[RPBE//rev-vdW-DF2] reaction Ru(acac)2(CO)* → Ru(acac)(CO)* + acac* on Ru(10-15), acac: acetylacetonate (remark: the barrier may be too low, as DFT didn't follow the whole path): activation barrier relative to the adsorbed reactant = 0.20 eV
[rev-vdW-DF2//r2SCAN+rVV10] α-quartz SiO2(0001) with 9.7 F per nm², etch step (*O)2SiF2 + HF(g) + NH3(g) → (*O)SiF3 + *OH + NH3(g) (HF breaking the Si-O back bond, with NH3 as the proton's relay), 1.44 nm² cell (remark: not checked against measurements; a better way to the gas may need less): E_des of the gaseous product = 0.70 eV
[HSE06 ΔSCF on r2SCAN+rVV10 geometries] hydroxylated rutile SnO2(110) with 4.7 terminal and 4.7 bridging OH per nm², N atom (in C4H12N2Sn; bonded to 2 C and Sn) of the adsorbed product of the step O-H* + O-Sn(NMe2)3* → (O)2Sn(NMe2)2* + HNMe2 (earlier: Sn(NMe2)4 binds at O-H and loses NMe2 as HNMe2), at a coverage of 0.78/nm² (remark: its lab check passed, but had no case like this; the product may have lower forms): E_B(N 1s) (adsorbate-free surface E_vac = 0, calibrated to one experimental line) = 403.76 eV
[RPBE//rev-vdW-DF2] reaction Co(iPr-amd)2* → Co(CH3CH(CH3)NC(CH2)NCH(CH3)CH3)(iPr-amd)* + H* on Si-terminated CoSi2(111) precovered with 2.0 N(CH3)2 per nm², 1.49 nm² cell, iPr-amd: N,N'-diisopropylacetamidinate (remark: the clean surface was searched harder than the layer; may be bound too weakly, as this method favours another spin; it binds differently on the clean surface): change in apparent activation energy relative to the clean surface, both measured from the gas phase = 1.12 eV
[TASK on r2SCAN geometries] InAlP2 (P-4m2) with Mg on 6.25% of the Al sites (6.8×10²⁰ cm⁻³), ordered alloy, periodic array of neutral dopants, at the undoped r2SCAN lattice, no spin-orbit coupling (remark: the same calculation in HSE06 missed its lab check; the band edge that is followed isn't the host's outermost in this method): computed ΔE_g (undoped host, same hole density, jellium background) = 0.032 eV
[rev-vdW-DF2//r2SCAN+rVV10] otherwise H-covered 4H-SiC(000-1) with bilayer steps, reaction SiH2Cl* + H* → SiH2* + HCl(g) (elimination from an adsorbed fragment; the group's Cl leaves with the other site's H, and its Si atom bonds to that site) at an atom of a step's edge and a top atom bonded to it (Si-SiH2Cl and C-H), 2.62 nm² cell (remark: not checked against measurements): forward reaction barrier, E_a,fwd = 2.75 eV, reverse activation energy from the adsorbed products = 0.15 eV, maximum uphill energy along the full pathway through desorption, from any state to any later one = 2.90 eV
[harmonic transition-state theory on RPBE//rev-vdW-DF2] the reaction Hf(CpH)* → Hf* + CpH* on Hf/N-terminated HfN(100) (remark: DFT didn't follow the whole path): 200 °C forward rate constant, log10(k/s⁻¹) = -16.1, 300 °C forward rate constant, log10(k/s⁻¹) = -11.2, 400 °C forward rate constant, log10(k/s⁻¹) = -7.8, common logarithm of the rate constant of the back reaction in s⁻¹ per site, at 300 °C and unit coverages = 0.8
[LAK with a full core hole on r2SCAN geometries] a-InGaZnO (In:Ga:Zn = 1:3:2), O atom (of a hydroxyl; neighbours Zn at 1.91 Å (which has 4 O), Zn at 2.01 Å (4 O), Zn at 2.09 Å (5 O); H at 0.993 Å; 0.99 Å from the defect) at interstitial H (charge +1; as a hydroxyl; nearest metals Ga at 2.3 Å, Zn at 2.4 Å, Zn at 2.4 Å, Ga at 2.7 Å and Zn at 2.7 Å), broadened by 1 eV, energy scale aligned to the experimental peak of ZnO (remark: such values missed their lab check; a learned potential made the glass): O K-edge XANES onset energy at σ = 0.25 Mb = 533.99 eV, E_centroid (O K-edge XAS, 528–548 eV) = 540.06 eV, photon energy of the 1st of 2 absorption maxima at the oxygen K edge = 539.8 eV, O K-edge photoabsorption peak location (no. 2 of 2) = 547.1 eV
[one-shot HSE06 on r2SCAN+rVV10 orbitals and geometries] slab model of the antipolar orthorhombic Pbca Hf0.5Zr0.5O2 (100) surface (free-standing, 6 cation layers), Miller indices referred to a 10.0 × 5.2 × 5.1 Å cell, alternating Hf and Zr planes, 3 H2O adsorbed per 27 Å² cell on each surface (remark: not checked against measurements; the bare film is only metastable; some molecules are loosely bound and turn easily; sensitive to the arrangement of H): ionisation energy change ΔIE from the bare film (bulk band-edge reference, two-face average) = -1.33 eV
[LAK on r2SCAN geometries] a-InZnO (In:Zn = 2:1), O atom (bonded to 2 In and 2 Zn; to 2 In and 3 Zn without the defect; 3.72 Å from the defect) at interstitial H (charge -1; as a hydroxyl; nearest metals In at 2.4 Å, In at 2.6 Å, Zn at 2.7 Å, Zn at 2.7 Å and In at 2.8 Å) (remark: such values missed their lab check; a learned potential made the glass; it may ionize in a larger cell; metals trap two of the electrons, and in HSE06 such forms are almost never as stable as charge +1): ¹⁷O quadrupole coupling constant (C_Q) = -1.79 MHz
[r2SCAN on HSE06 geometries] α-Al2O3, (Y_Al + Y_Al) complex, charge -1, spin 1/2, about C1 symmetry, nucleus: O with 4 Al at 1.91 to 2.06 Å, 3.05 Å from the atom with the most spin (remark: in a test radical the isotropic part was over 25% off the all-electron value): ¹⁷O isotropic hyperfine coupling constant = -20.6 MHz, anisotropic part b of the ¹⁷O hyperfine interaction (A∥ = a_iso + 2b) = -0.88 MHz
[PBEsol on r2SCAN geometries] tetragonal IrO2 (P42/mnm, no. 136), vacancy-mediated migration of Pt, substituting for Ir, as a complex with a vacant Ir site (remark: not checked against measurements; a structure wasn't relaxed in its final electronic state; activation energies built on it missed their lab check): 3D migration barrier = 4.67 eV, maximum saddle-point energy of the dopant-moving jumps, with the lowest dopant–vacancy pair as zero = 3.76 eV
[HSE06 ΔSCF] Si3N4 on Si(001), N atom (bonded to 3 Si at 1.73 to 1.74 Å; 2.8 Å from the defect's centre; 3.7 Å into the amorphous Si3N4 from the other interface) at an N vacancy (charge 0; spin moment 1 μB; 4.3 Å into the amorphous Si3N4 from the interface) in a stack (remark: atoms' shifts narrowly missed their lab check; one small model of the interface; the mean of any spin-split line): nitrogen 1s binding energy minus its average over the interior of the amorphous Si3N4 lacking the defect = 0.11 eV
[HSE06] a Ga vacancy near the interface of HfO2 on GaAs(110), 1.1 Å into the GaAs from interface 2, the lower (110) face of GaAs against HfO2, at a site bonded to 3 As + 1 O (remark: one site in one model; includes a wider rearrangement of the stack; the defect moves or rebonds away from this site; not converged with the cell's size; this method missed its lab check): -1/-3 CTL relative to the GaAs VBM = 0.92 eV, (-1/-3) charge transition level below the CBM of GaAs = 0.33 eV, -1/-3 trap level above the valence band edge of amorphous HfO2 = 4.03 eV, thermodynamic transition level (-1/-3), energy below the conduction band minimum of amorphous HfO2 = 1.52 eV
[transition-state theory on r2SCAN on r2SCAN+rVV10 geometries] WO3 glass, one Ar atom (remark: not checked against measurements; a learned potential made the glass; its cells are open ones, with large voids; may hold only below about 10^5 Pa; uncertain by an order of magnitude or more; a real film may be far more permeable; in some cells one of the path's saddles is unconfirmed, so the barrier may be too low, or a lower path may be missing, or the top is approximate, as no saddle converged): log10 of the permeation coefficient in mol/(m·s·Pa) (low-pressure limit, 25 °C, median of 3 cells) = -14.2
[DD-PBE0 on HSE06 geometries] antiferrodistortive SrTiO3, (H_i + Mg_Ti) complex, charge 0, spin 1/2, about C1 symmetry, nucleus: Mg with 6 O at 1.96 to 2.09 Å and 1 H at 2.00 Å, part of the defect, 2.05 Å from the atom with the most spin (remark: this charge is never the stable one; some of the distortion may be the host's own): ²⁵Mg nuclear quadrupole coupling constant = -1.57 MHz, atomic spin population (Voronoi partitioning) = -0.004 electrons
[HSE06 ΔSCF] SiO2 on Si(110), Si atom (bonded to 1 O at 1.64 Å and 3 Si at 2.34 to 2.38 Å; 3.2 Å from the defect's centre; 1.0 Å into the Si from the interface) at interstitial H (charge +1; 1.7 Å into the Si from the interface) in a stack (remark: atoms' shifts narrowly missed their lab check; one small model of the interface; the frozen core made Si's shifts 12% too large in test molecules): ΔE_B(Si 2p) relative to the same atom in the defect-free system = 0.66 eV
[r²SCAN] In2O3 in the amorphous phase, O atom (bonded to 4 In; 3.54 Å from the defect) at an O vacancy (charge +2; the missing O was bonded to 4 In; nearest metals In at 2.1 Å, In at 2.3 Å, In at 2.6 Å, In at 2.7 Å and In at 3.3 Å) (remark: such values missed their lab check; a learned potential made the glass): ¹⁷O quadrupole coupling constant (C_Q) = -1.27 MHz, EFG asymmetry parameter η = 0.20
[PBE0-D3(BJ)//ωB97X-D3(BJ)] reaction of NbI5 with SiH2Cl2 to form Nb(SiHCl2)I4 and HI in the gas phase (remark: not checked against measurements): ΔH‡ (298 K, singlet path, vs. separated reactants) = 71.2 kJ mol⁻¹
[PBEsol] single Ag adatom on clean InAs(110) (remark: the same calculation in r2SCAN+rVV10 missed its lab check on barriers; the program warned about an electronic state): E_d (hopping, second easiest direction) = 0.840 eV
[TASK] V_O near the SiO2/4H-SiC(1-100) interface, a-SiO2 side, 1.3 Å from interface 1, site with 2 Si nearest neighbors (remark: one site in one model; one charge is only metastable; not converged with the cell's size; the same calculation in HSE06 missed its lab check): Fermi level above the 4H-SiC VBM at which charge states +1 and 0 have equal formation energy = -1.68 eV
[r²SCAN] C on Ga's site with added H near the interface of SiO2 on the polar faces of GaN, 3.7 Å deep in GaN, interface 1, Ga-face (0001) GaN/SiO2 (remark: one site in one model; not checked against measurements): energy gained by moving H from an interstitial site 4.8 Å into GaN to the bound site, E_F at the conduction-band edge of GaN = 3.37 eV
[r2SCAN+rVV10//rev-vdW-DF2] Al–N(CH3)2 bond scission in adsorbed Al(N(CH3)2)2(EtCp) giving Al(N(CH3)2)(EtCp)* + N(CH3)2* on Ni2Al3(10-11) with Al termination (remark: the same calculation in rev-vdW-DF2 missed its lab check; an adsorbate's ring lies on the surface, and has nearly left its metal; the barrier may be far too high, as the path may not begin at the reactant's lowest pose): activation barrier relative to the adsorbed reactant = 0.86 eV
[HSE06 on r2SCAN geometries] amorphous In-Ga-Zn oxide (In:Ga:Zn = 3:1:2), In atom (bonded to 6 O; 2.76 Å from the defect) at interstitial H (charge -1; as H on metal; nearest metals In at 1.8 Å, Zn at 2.0 Å, Ga at 2.7 Å, In at 2.8 Å and Zn at 2.9 Å) (remark: such values missed their lab check, which had only other elements; a learned potential made the glass; usually not the lowest form at this charge; includes a lasting rearrangement of the glass): ¹¹⁵In NQCC (C_Q) = 290 MHz
[LAK on r2SCAN geometries] amorphous In-Ga-Zn oxide (In:Ga:Zn = 1:2:1), O atom (bonded to 1 In and 3 Ga; to 1 In and 2 Ga without the defect; 2.59 Å from the defect) at an O vacancy with one H 3.9 Å away (charge -1; as H on metal; the missing O was bonded to 1 In and 2 Ga; the metals nearest to the vacant site are In at 1.4 Å, Ga at 1.7 Å, Zn at 2.2 Å, Ga at 2.8 Å and Zn at 3.6 Å) (remark: such values missed their lab check; a learned potential made the glass; metals trap two of the electrons, and in HSE06 such forms are almost never as stable as charge +1; the sign means little, as η is near 1): ¹⁷O quadrupole coupling constant (C_Q) = 2.85 MHz
[rev-vdW-DF2//r2SCAN+rVV10] β-Si3N4(0001) terminated with 6.0 NH2 and 6.0 NH groups per nm², reaction N-H* + W(NtBu)2(NMe2)2 → N-W(NtBu)(NHtBu)(NMe2)2* (addition across a double bond), in-plane supercell area of 1.50 nm² (remark: not checked against measurements): adsorption energy E_ads of the reactant (negative = exothermic) = -0.71 eV, reaction energy ΔE (separated reactants → product) = 0.20 eV, reaction energy from the separated reactants to the product, at the best site found = -0.11 eV
[HISS] (V_O + H) complex near the SiO2/Si0.75Ge0.25(001) interface with Si0.75Ge0.25 coherently strained to Si, 0.4 angstroms inside the SiO2 (amorphous) from interface 1 (remark: one site in one model; one charge is only metastable; its rebonding leaves an atom further out short of a bond; its depth differs with its charge; the same calculation in HSE06 missed its lab check): 0/-1 CTL relative to the Si0.75Ge0.25 VBM = 1.28 eV
[HSE06] single O vacancy near where Al2O3 meets the In-terminated (001) face of InP, 5.8 Å into the amorphous Al2O3 from interface 2, the lower cation-terminated (001) face of InP against Al2O3, at a site bonded to 3 Al (remark: one site in one model; a nearby site is lower; a lower state of another sort isn't counted; not converged with the cell's size; a lower structure may be missing; this method missed its lab check): +2/+1 CTL relative to the InP VBM = 1.07 eV, (+2/+1) charge transition level below the CBM of InP = 0.25 eV, +2/+1 trap level above the valence band edge of amorphous Al2O3 = 2.64 eV, thermodynamic transition level (+2/+1), energy below the conduction band minimum of amorphous Al2O3 = 2.79 eV
[HSE06] zircon-type HfSiO4, Ti_Hf, total spin moment of 1 μB in the -1 charge state and 2 μB in the -2 charge state (remark: the carrier changes its orbital on the way; such barriers missed their lab check, and real ones can be far lower): Marcus barrier for conduction-band electron capture by the -1 charge state = 0.02 eV
[RPBE + transition-state theory with r2SCAN vibrations] WSi2 (I4/mmm), 0.2 at.% excess W (remark: the same calculation in r2SCAN missed its lab check on diffusion in compounds; may not be converged with the cell's size; a lower path may exist): E_a of Si net-transport diffusivity (not tracer) at 300 °C, ⊥ c = 1.14 eV, common logarithm of the basal-plane net-transport diffusivity (not the tracer value) of silicon in cm²/s at 100 °C = -18.0, common logarithm of the basal-plane net-transport diffusivity (not the tracer value) of silicon in cm²/s at 300 °C = -12.6, common logarithm of the basal-plane net-transport diffusivity (not the tracer value) of silicon in cm²/s at 400 °C = -11.1
[HSE06] Hf0.5Zr0.5O2 (polar orthorhombic, No. 29) doped with Sr and Ta on 3.12% and 6.25% of the cation sites respectively, zero stress, single Zr15Hf14Ta2SrO64 SQS, single domain, axis 1 ∥ long axis, axis 3 ∥ P (fluorite reference) (remark: not checked against measurements): stiffness coefficient C11 = 343 GPa, stiffness coefficient C22 = 398 GPa, stiffness coefficient C33 = 388 GPa, stiffness coefficient C23 = 129 GPa, stiffness coefficient C13 = 98 GPa, stiffness coefficient C12 = 133 GPa
[ωB97M-V/SMD//B3LYP-D4] Si–N bond cleavage in Si(NH2)2F-N(SiH3)2 (a silicon nitride cluster model) by OH⁻ with N(CH3)4⁺ in aqueous solution, 3 more waters included explicitly, 1 mol dm⁻³ etchant with its components already associated, proceeds associatively (remark: this method missed its lab check): E_elec(RC) rel. to isolated reactants = -41.0 kJ mol⁻¹, E_elec rel. to isolated reactants (TS1, Si-O formation/H transfer) = -30.1 kJ mol⁻¹, electronic energy of INT (adduct) relative to infinitely separated reactants = -105.5 kJ mol⁻¹, electronic energy of TS2 (Si-N bond cleavage and H transfer) relative to the separated reactants = -42.6 kJ mol⁻¹, electronic energy of the post-reaction complex with respect to the separated reactants = -106.2 kJ mol⁻¹